{"formula": "gaseous Se(OH)(OtBu)", "case": "name: (tert-butoxo)(hydroxo)selenium", "xc": "G0W0@ωB97X-D3(BJ)//ωB97X-D3(BJ)", "binding energy of occupied level 1 (counted from the highest, with levels of like energy grouped) [eV]": 8.6, "binding energy of occupied level 2 (counted from the highest, with levels of like energy grouped) [eV]": 10.6, "binding energy of occupied level 3 (counted from the highest, with levels of like energy grouped) [eV]": 11.1, "binding energy of occupied level 4 (counted from the highest, with levels of like energy grouped) [eV]": 12.4, "binding energy of occupied level 5 (counted from the highest, with levels of like energy grouped) [eV]": 12.6, "binding energy of occupied level 6 (counted from the highest, with levels of like energy grouped) [eV]": 12.9}
{"formula": "gaseous PdCpF", "case": "name: (cyclopentadienyl)fluoropalladium", "xc": "G0W0@ωB97X-D3(BJ)//ωB97X-D3(BJ)", "remark": "not checked against measurements; a ground state's spin is unsure", "binding energy of occupied level 1 (counted from the highest, with levels of like energy grouped) [eV]": 8.3, "binding energy of occupied level 2 (counted from the highest, with levels of like energy grouped) [eV]": 9.6, "binding energy of occupied level 3 (counted from the highest, with levels of like energy grouped) [eV]": 10.0, "binding energy of occupied level 4 (counted from the highest, with levels of like energy grouped) [eV]": 10.2, "binding energy of occupied level 5 (counted from the highest, with levels of like energy grouped) [eV]": 10.2, "binding energy of occupied level 6 (counted from the highest, with levels of like energy grouped) [eV]": 10.5}
{"formula": "gaseous SiH2F2", "case": "name: difluorosilane", "xc": "G0W0@ωB97X-D3(BJ)//ωB97X-D3(BJ)", "binding energy of occupied level 1 (counted from the highest, with levels of like energy grouped) [eV]": 13.2, "binding energy of occupied level 2 (counted from the highest, with levels of like energy grouped) [eV]": 15.3, "binding energy of occupied level 3 (counted from the highest, with levels of like energy grouped) [eV]": 15.8, "binding energy of occupied level 4 (counted from the highest, with levels of like energy grouped) [eV]": 16.2, "binding energy of occupied level 5 (counted from the highest, with levels of like energy grouped) [eV]": 17.3, "binding energy of occupied level 6 (counted from the highest, with levels of like energy grouped) [eV]": 17.9}
{"formula": "gaseous AlMe3(PH3)", "case": "name: trimethyl(phosphine)aluminium", "xc": "G0W0@ωB97X-D3(BJ)//ωB97X-D3(BJ)", "binding energy of occupied level 1 (counted from the highest, with levels of like energy grouped) [eV]": 9.5}